Calculated properties

the dissociation of gaseous W(C$_6$H$_6$)(CO)$_2$ into W(C$_6$H$_6$)(CO) and CO was studied in B2GP-PLYP-D3(BJ)//ωB97X-D3(BJ) (remark: not checked against measurements), where its bond dissociation energy D_0 equals 2.56 eV.
Within ωB97X-D3(BJ), gaseous MoO2Cl2(NHMe2)⁻ (doublet, anion of: dichloro(dimethylamine)dioxomolybdenum) is found to have a zero-point energy E$_{ZP}$ of 2.854 eV.
Within harmonic transition-state theory on RPBE//rev-vdW-DF2, the reaction AlH3I* + Cu* → AlH2I* + CuH* on Cu(111) is found to have a log10 of the reverse rate constant in s⁻¹ at 300 °C, per site at unit coverages of 11.5.
gaseous BMeEt (name: ethyl(methyl)boron) was studied in ωB97X-D3(BJ), where its B–C distance (center to ligand) equals 1.556 angstrom and its C–B–C angle equals 128 deg.
Within ωB97M-V//ωB97X-D3(BJ), the reaction BH$_3$(NH$_3$)⁺(g) → BH$_3$⁺(g) + NH$_3$(g) (remark: not checked against measurements) is found to have an energy of dissociation at 0 K of 3.87 eV.
A Si dopant on a B site ($\mathrm{Si_{B}}$) in cubic boron phosphide (μ$_i$ = μ$_i$(pure element) for every species) was studied in r2SCAN with HSE06 band edges (remark: not checked against measurements), where its ΔH$_f$ (E$_F$ = E$_{VBM}$ + E$_g$/2) equals 2.02 eV and its ground-state defect charge for E$_F$ − E$_V$ = E$_g$/2 equals 1 e.
A surface Mo atom (bonded to O and 10 Mo, and to Br of the adsorbate; 1.0 Å below the adsorbate-free surface's top heavy atom; one of 3 alike) beside intact adsorbed HfBr4 on Mo(110), with half a layer of O in threefold hollows (2×1) (coverage 0.89 per nm²) was studied in r2SCAN on r2SCAN+rVV10 geometries (remark: partly dissociated, with a bond stretched by over 18%), where its Q$_{Bader}$ of Mo (ground state) equals 0.37 e, its q$_{Bader}$(Mo) with the core hole (hole charge included) equals -0.07 e and its range (max − min) of Mo 3d5/2 shifts over like atoms in the initial-state approximation equals 0.31 eV.
Within r2SCAN+rVV10, a surface Si atom (bonded to Si and 2 Ge, and to C of the adsorbate; 0.5 Å below the adsorbate-free surface's top heavy atom) beside reacted AlMe3 (split into C2H6Al (on Ge and Si) and CH3 (on Si)) on (100)-oriented Si$_{0.5}$Ge$_{0.5}$ with a bare surface (tilted dimers, p(2×2) superstructure) (surface coverage 0.82 nm⁻²) (remark: one random arrangement of the alloy; other products may be lower) is found to have a Si-Si bond distance of 2.42 angstrom, a Si-Ge bond length (min) of 2.44 angstrom, a longest Si–Ge bond of 2.53 angstrom and an interatomic distance of the Si-C bond (substrate to adsorbate) of 2.01 angstrom.
gallium(III) arsenide (No. 216) ([100] compression with full transverse and shear relaxation) was studied in r2SCAN, where its true compressive stress at 0.8% compression equals 0.68 GPa, its true compressive stress at 2% compression equals 1.67 GPa, its true compressive stress at 4% compression equals 3.24 GPa, its true compressive stress at 6% compression equals 4.65 GPa, its true compressive stress at 8% compression equals 5.91 GPa and its true compressive stress at 10% compression equals 7.01 GPa.
Within DD-PBE0 on HSE06 geometries, a Ge dopant on a Ga site neighboring a Ga vacancy ($\mathrm{Ge_{Ga}}$–$\mathrm{V_{Ga}}$) in monoclinic gallium(III) oxide (charge 0, spin 1, on the Ga site with 4 O at a mean 1.84 Å and the Ga site with 4 O at a mean 1.84 Å, about C2h symmetry, nucleus: Ga with 6 O at 1.92 to 2.11 Å, 3.47 Å from the atom with the most spin, mean of 2 alike) (remark: the isotropic part lacks core polarization) is found to have an A$_{iso}$(⁶⁹Ga) of -0.94 MHz and a dipolar hyperfine coupling T(⁶⁹Ga) (A∥ = A$_{iso}$ + 2T) of 0.21 MHz.
Within HSE06, a W interstitial defect ($\mathrm{W_{i}}$) in monoclinic hafnia (charge +1, spin 1/2, about C1 symmetry, nucleus: Hf with 7 O at 2.10 to 2.26 Å and 1 W at 2.84 Å, 2.84 Å from the atom with the most spin) (remark: hardly checked against measurements for such a metal; the isotropic part lacks core polarization) is found to have a ¹⁷⁷Hf principal hyperfine coupling constant (smallest in magnitude) of -4.93 MHz, a principal component of A(¹⁷⁷Hf) with the second-largest magnitude of -5.55 MHz and a largest-magnitude principal value of the ¹⁷⁷Hf hyperfine tensor of -6.42 MHz.
Within rev-vdW-DF2, the reaction SiF* + H* → HF* + Si* on Si/Ti-terminated C54-TiSi2(131) (axes a < b < c) (remark: this method missed its lab check; only an estimate, as no saddle converged) is found to have an activation energy E$_a$ (reference: reactants adsorbed separately) of 0.64 eV.
Within LDA on r2SCAN+rVV10 geometries, an unsupported (111) thin film of fluorite-structured CeO$_2$ (Fm-3m) with 5 cation layers (double-sided NH$_3$ adsorption, 1 per side per 51 Å² cell) (remark: not checked against measurements; sensitive to the arrangement of H) is found to have an abs(E$_{vac}$(top face) − E$_{vac}$(bottom face)) of 0.00 eV.
A Zn atom (bonded to 4 O at 1.92 to 2.02 Å) in a-InGaZnO (In:Ga:Zn = 1:3:6) (quenched structure 2, no defects) was studied in r2SCAN (remark: such values missed their lab check; a learned potential made the glass; the sign means little, as η is near 1), where its QCC C_Q for Zn-67 equals -16.7 MHz and its electric field gradient asymmetry parameter equals 0.99.
Within r2SCAN, the hcp-Ti(0001)/fcc-Cu(111) heterointerface (bottom layer named first, 3:4 surface-cell coincidence, residual strain ≤ 0.3%, close-packed rows at 30° to those of the preceding crystal) (remark: an idealized interface) is found to have an interlayer distance between the lower Ti and the upper Cu of 2.27 angstrom and a minimum Ti–Cu separation between the underlying Ti and the overlying Cu of 2.50 angstrom.
Li$_2$MgPb (No. 225) (r2SCAN-relaxed structure) was studied in HSE06, where its product of bulk resistivity and electron mean free path, ρ₀λ, for constant mean free path equals 19.3 ×10⁻¹⁶ Ω m².
Within PBEsol, the band of the Si-Cl stretch of Cl bonded to Si (mixed with the motion of the slab's own bonds; one mode per cell) at the reacting site before the step Cl* + H* → HCl(g) (with both atoms from the first of two neighbouring top atoms that aren't dimerised (SiH-Cl and SiH-H); each site atom also has an outer H) on otherwise H-terminated Si(001)-2×1 (slab model with a cell area of 2.4 nm²) is found to have a harmonic wavenumber of 521 cm^-1.
Within HSE06 on r2SCAN geometries, an O atom (bonded to 1 In, 1 Ga and 1 Zn at 1.87 to 2.03 Å) in low-density amorphous structure of InGaZnO$_4$ at 5.53 grams per cubic centimetre (quenched structure 1, no defects) (remark: such values missed their lab check; a learned potential made the glass) is found to have a ¹⁷O NMR quadrupolar coupling parameter C_Q of 4.18 MHz.
an isolated system of one neutral nitrogen atom and one neutral oxygen atom (ΔE = E$_{pair}$ − ΣE_atom, lowest electronic state identified) was studied in scalar-relativistic Hartree-Fock (remark: not checked against measurements), where its interatomic potential at 0.05 Å equals 11577.8 eV, its interatomic potential at 0.07 Å equals 7412.4 eV, its interatomic potential at 0.1 Å equals 4442.8 eV, its interatomic potential at 0.125 Å equals 3126.3 eV, its interatomic potential at 0.15 Å equals 2292.7 eV and its interatomic potential at 0.2 Å equals 1346.7 eV.
the formation of Al(SiF$_2$CH$_3$)(CH$_3$)Cl from Al(CH$_3$)$_2$Cl and SiF$_2$ via gas-phase insertion was studied in PW6B95-D3(BJ) on a saddle from the learned potential OrbMol-v2 (remark: not checked against measurements; DFT didn't confirm this saddle), where its electronic energy of the singlet transition state relative to the separated reactants equals -32.5 kJ/mol.
Within r2SCAN, a B dopant on a Ga site neighboring a F dopant on a N site ($\mathrm{B_{Ga}}$–$\mathrm{F_{N}}$) in hexagonal gallium(III) nitride (charge 0, C3v symmetry, local vibrational mode: the 4th highest of 5, 2-fold degenerate, in a phonon gap) (remark: its lab check passed, but had no case like this) is found to have a harmonic wavenumber of 462 cm^-1 and a harmonic local-mode frequency with boron-10 substituted for the defect's boron-11 atom of 466 cm^-1.
One impact of a neutral 6.8 eV Xe atom on clean Pt(111) (incident angle 45° (0° = normal), undeflected path 1.53 Å from one Pt and 1.54 Å from a second, both in the top layer, sample at 0 K, depths referenced to the topmost host atom, negative outward) was studied in r2SCAN molecular dynamics (remark: one trajectory, not a mean), where its slab kinetic energy at 117.6 fs equals 0.47 eV, its slab kinetic energy at 134.5 fs equals 1.34 eV, its slab kinetic energy at 190.3 fs equals 1.12 eV, its slab kinetic energy at 243.3 fs equals 0.87 eV, its slab kinetic energy at 295.6 fs equals 0.98 eV and its slab kinetic energy at 348.1 fs equals 1.35 eV.
Within scalar-relativistic r2SCAN, an isolated system of one neutral carbon atom and one neutral osmium atom (lowest electronic state found, interaction energy divided by the bare nuclear Coulomb repulsion) (remark: not checked against measurements; lacks spin-orbit coupling, which matters here) is found to have a screening function at an interatomic distance of 1.4 Å of -0.000861 and a screening function at an interatomic distance of 1.5 Å of -0.00136.
Within rev-vdW-DF2, the bond scission of adsorbed RuO$_2$ that gives RuO* and O* on ruthenium (10$\bar{1}$1) is found to have a ruthenium-oxygen distance in the activated complex (bond being broken) of 2.32 angstrom, an abs(ν$_{imag}$) at the TS, rigid slab of 187 cm^-1, a net atomic Bader charges summed over the adsorbate in the transition state of -0.75 e and a ΔZPE‡ (forward) of -0.02 eV.